First-principles data

Within PBEsol, Al3As2Sb (P31m) is found to have a formation energy from the elements of -0.30 eV per atom.

zinc-blende BP ([110]–[001] shear strain: +1.5%) was studied in HSE06, where its lowest optical-branch frequency at the BZ center (negative for an imaginary mode) equals 834.3 1/cm.

Li₄Zn₄As₃P (Cm) was studied in PBEsol, where its electron effective mass equals 0.17 m0.

wurtz-stannite Ag₂CdSiS₄ (biaxially strained by +0.8% in the (010) plane) was studied in HSE06, where its longest Ag bond length in the first coordination shell equals 2.593 Å and its out-of-plane strain ε_⊥ for the (010) orientation equals -0.866 %.

the Ta-Mo compound TaMo₇ (I4/mmm) was studied in PET-OMat-S (machine-learned potential) (remark: without LO-TO splitting), where its highest-frequency Γ mode without LO–TO splitting equals 244 1/cm.

the titanium oxide Ti₆O (P-31m) (uniaxial strain ∥ [0001]: +3.6%, transverse dimensions constant) was studied in PBEsol, where its density of states N(E) averaged over approximately E_F ± 0.2 eV equals 0.835 states/eV per atom, its strain energy equals 15.79 meV atom⁻¹ and its uniaxial tensile stress (negative in compression) equals 8.982 GPa.

WTa2Al (P42/mmc) was studied in r2SCAN+SOC, where its average volume per atom equals 16.6 Å^3/atom.

As measured, FeSi2 (β-lebeauite, Cmce) has a formation enthalpy of -19.4 kcal/mol, or -0.28 eV/atom (298 K). Within r2SCAN, FeSi2 (I4/mcm) (remark: not the ground state) is found to have a formation energy from the elements of -0.09 eV per atom.

CsLiTeBrCl5 (P1) was studied in PBEsol, where its mean high-frequency relative permittivity equals 3.196 and its long-wavelength index of refraction (isotropic average) equals 1.788.

Within PBEsol, the Ti-Ag compound TiAg₂ (P6/mmm) is found to have an average volume per atom of 16.4 Å^3/atom.

Within PET-OMat-S (machine-learned potential), the zirconium nickel silicide ZrNiSi₂ (P4/nmm) is found to have a Voigt–Reuss–Hill shear modulus of 89.38 GPa, a Young's modulus E in the Hill approximation of 219.3 GPa, an elastic stiffness constant C11 of 235.3 GPa, an elastic stiffness constant C12 of 89.75 GPa, an elastic stiffness constant C13 of 89.83 GPa and an elastic stiffness constant C33 of 197.0 GPa.

the potassium titanium tantalum oxide K₂TiTaO₆ (Fm-3m) was studied in SCAN+rVV10, where its density of states N(E) averaged over approximately E_F ± 0.2 eV equals 0.462 states/eV per atom.

Fr₂LiScBr₂Cl₄ (I4/mmm) was studied in PBEsol, where its Θ_D (elastic) equals 166.9 K.

RbLi2YCl6 (R-3) (at 4 GPa) was studied in PBEsol, where its average volume per atom equals 24.0 Å^3/atom.

Within SevenNet-0 (machine-learned potential), LuGa₃SiGe₃O₁₄ (C2/m) is found to have a bulk modulus of 192 GPa.

Within r2SCAN, the Ta-Mo-Pt-Ni compound TaMoPtNi (Pmmm) is found to have an electron-phonon coupling strength λ of 0.368 and a mean free path of electrons at room temperature of 7.244 nm.